First-principles data

Task: estimate the r²SCAN+rVV10 result for cubic Cs2PbHgBr6 [Fm-3m].
Answer: net moment 0.00 μB/atom

Task: estimate the DFT (PBEsol) result for tetragonal V2WOs2Si [P4/mmm].
Answer: net moment 0.00 μB/atom

Task: estimate the DFT (r2SCAN) result for cubic BaPtSi [P213].
Answer: net moment 0.00 μB/atom

Task: estimate the r²SCAN+rVV10 result for PtBr2F [Immm].
Answer: net moment 0.00 μB/atom

Task: estimate the DFT (r2SCAN) result for Rb3AsSe4 [R3c].
Answer: net moment 0.00 μB/atom

Q: What does DFT (r2SCAN) give for orthorhombic K2TeSe2 [Imm2]?
A: The net moment is 0.00 μB/atom.

Q: What does hybrid DFT (HSE06) give for trigonal Lu2O2S (lutetium oxysulphide) [P-3m1]?
A: The net moment is 0.00 μB/atom.

Task: estimate the r²SCAN+rVV10 result for triclinic Cs3Nb2Cl15 [P-1].
Answer: net moment 0.00 μB/atom

Task: estimate the r²SCAN+D4 result for hexagonal WMo2Se6 [P-6m2].
Answer: net moment 0.00 μB/atom

Task: estimate the hybrid DFT (HSE06) result for SbAsO3 [R3m].
Answer: net moment 0.00 μB/atom

Q: What does DFT (r2SCAN) give for tetragonal Na2NbVN4 [P4mm]?
A: The net moment is 0.00 μB/atom.

Task: estimate the DFT (r2SCAN) result for tetragonal Ti5GaSb2 [I4/mcm].
Answer: net moment 0.00 μB/atom

Q: What does r²SCAN+rVV10 give for cubic SnS (tin(II) sulfide) [F-43m]?
A: The net moment is 0.00 μB/atom.

Q: What does DFT (r2SCAN) give for tetragonal HfZnGeSi [P4/nmm]?
A: The net moment is 0.00 μB/atom.

Task: estimate the DFT (r2SCAN) result for Zr3TaCN3 [P4/mmm].
Answer: net moment 0.00 μB/atom

Task: estimate the r²SCAN+rVV10 result for monoclinic Sb2IBrF4 [Pm].
Answer: net moment 0.00 μB/atom

Task: estimate the DFT (r2SCAN) result for rhombohedral AlPaMoO7 [R3m].
Answer: net moment 0.00 μB/atom

Task: estimate the DFT (r2SCAN) result for tetragonal YOBr (yttrium oxide bromide) [P4/nmm].
Answer: net moment 0.00 μB/atom

Task: estimate the r²SCAN+rVV10 result for rock-salt LuBi [Fm-3m].
Answer: net moment 0.00 μB/atom

Q: What does r²SCAN+rVV10 give for tetragonal BaZnI4 [I41/a]?
A: The net moment is 0.00 μB/atom.

Task: estimate the DFT (r2SCAN) result for orthorhombic Lu2BN2 [Cmcm].
Answer: net moment 0.00 μB/atom

Task: estimate the rev-vdW-DF2 result for hexagonal NaSb3F10 [P63].
Answer: net moment 0.00 μB/atom

Q: What does rev-vdW-DF2 give for monoclinic PbHgBr4 [C2/m]?
A: The net moment is 0.00 μB/atom.

Task: estimate the DFT (r2SCAN) result for monoclinic NaAlSi3O8 [Pc].
Answer: net moment 0.00 μB/atom